Simulation summary

| formula | case | functional | remark | result |
|---|---|---|---|---|
| dried amorphous SiO2 surface exposing strained Si sites (free OH density 1.4 nm⁻²) | reaction PH2(tBu) → PH2* + tBu* (opening one of the surface's Si-O bonds; PH2(tBu) = (tert-butyl)phosphine), at a gas pressure of 10 Pa, in a 1.45 nm² simulation cell | transition-state theory on HSE06-D3(BJ)//r2SCAN+rVV10 | r2SCAN+rVV10 missed its lab check on sticking probabilities; one patch of a glass that a learned potential made; the product can fall back, so it assumes a further step that takes 1 s; the slab has a lower form; with estimated vibrations | log10 of the net rate per site in s⁻¹, ignoring competing reactions (150 °C) -9.0; log10 of the net rate per site in s⁻¹, ignoring competing reactions (250 °C) -6.2; log10 of the net rate per site in s⁻¹, ignoring competing reactions (350 °C) -7.0; log10 of the net rate per site in s⁻¹, ignoring competing reactions (450 °C) -7.8 |
| a-HfO2 with a surface OH coverage of 6.7 per nm² | reaction BuCCH → C6H9* + H* (by C-H scission; BuCCH = 1-hexyne), at a gas pressure of 10 Pa, in a 1.19 nm² simulation cell | transition-state theory on HSE06-D3(BJ)//r2SCAN+rVV10 | r2SCAN+rVV10 missed its lab check on sticking probabilities; one patch of a glass that a learned potential made; the product can fall back, so it assumes a further step that takes 1 s; with estimated vibrations | log10 of the net rate per site in s⁻¹, ignoring competing reactions (150 °C) -11.1; log10 of the net rate per site in s⁻¹, ignoring competing reactions (250 °C) -11.7; log10 of the net rate per site in s⁻¹, ignoring competing reactions (350 °C) -12.2; log10 of the net rate per site in s⁻¹, ignoring competing reactions (450 °C) -12.6 |
| bare Ru(0001) surface | reaction RuO4 → RuO3* + O* at a full inhibitor layer of butanethiol (bound by BuSH → C4H9S* + ½ H2; 5.7 per nm²), at a gas pressure of 10 Pa, in a 1.57 nm² simulation cell | transition-state theory on optB88-vdW//r2SCAN+rVV10 | not checked against measurements; each molecule is taken to wait as the bound ion; from a constrained structure, not a true saddle; the adsorbed precursor is ionized, so this holds only at about one per cell; the inhibitors move aside, over an unknown barrier; the rate leaves out the wait in a deeper state, so may be far too fast; the top may be a constrained point on the way into the layer; with estimated vibrations | log10 of the net rate per site in s⁻¹, ignoring competing reactions (150 °C) -4.5; log10 of the net rate per site in s⁻¹, ignoring competing reactions (250 °C) -2.1; log10 of the net rate per site in s⁻¹, ignoring competing reactions (350 °C) -1.6 |
| amorphous Si3N4 surface with 4.3 NH2 nm⁻² and 4.3 NH nm⁻² | reaction Ru(cymene)(chd) → Ru(cymene)* + chd (Ru(cymene)(chd) = (1,3-cyclohexadiene)(p-cymene)ruthenium), at a gas pressure of 10 Pa, in a 1.16 nm² simulation cell | transition-state theory on HSE06-D3(BJ)//r2SCAN+rVV10 | r2SCAN+rVV10 missed its lab check on sticking probabilities; a lower path may exist; its edge-sharing tetrahedra may be unusually reactive; one patch of a glass that a learned potential made; the slab has a lower form; with estimated vibrations | log10 of the net rate per site in s⁻¹, ignoring competing reactions (150 °C) -26.7; log10 of the net rate per site in s⁻¹, ignoring competing reactions (250 °C) -21.6; log10 of the net rate per site in s⁻¹, ignoring competing reactions (350 °C) -18.2; log10 of the net rate per site in s⁻¹, ignoring competing reactions (450 °C) -15.7 |
| a-Al2O3 with a surface OH coverage of 7.2 per nm² | reaction MoCl5 → MoCl4* + Cl* at a full inhibitor layer of methanethiol (bound by MeSH + OH* → CH3S* + H2O; 4.5 per nm²), at a gas pressure of 10 Pa, in a 1.11 nm² simulation cell | transition-state theory on HSE06-D3(BJ)//r2SCAN+rVV10 | not checked against measurements; from a constrained structure, not a true saddle; in the adsorbed product the ligand only bridges to the surface; one patch of a glass that a learned potential made; the product can fall back, so it assumes a further step that takes 1 s; the slab has a lower form; with estimated vibrations | log10 of the net rate per site in s⁻¹, ignoring competing reactions (250 °C) -14.3; log10 of the net rate per site in s⁻¹, ignoring competing reactions (400 °C) -14.0; log10 of the net rate per site in s⁻¹, ignoring competing reactions (550 °C) -13.9 |
| bare W(110) | reaction HfCl4 → HfCl3* + Cl* at a full inhibitor layer of (dimethylamino)dimethyl(octyl)silane (bound by SiMe2(nOct)(NMe2) → SiC11H26N* + CH3*; 1.3 per nm²), 1.48 nm² cell, gas at 10 Pa | transition-state theory on optB88-vdW//r2SCAN+rVV10 | not checked against measurements; from a constrained structure, not a true saddle; the product can fall back, so it assumes a further step that takes 1 s; the top may be a constrained point on the way into the layer; with estimated vibrations | log10 of the net rate per site in s⁻¹, ignoring competing reactions (150 °C) -0.2; log10 of the net rate per site in s⁻¹, ignoring competing reactions (250 °C) -1.2; log10 of the net rate per site in s⁻¹, ignoring competing reactions (350 °C) -3.2 |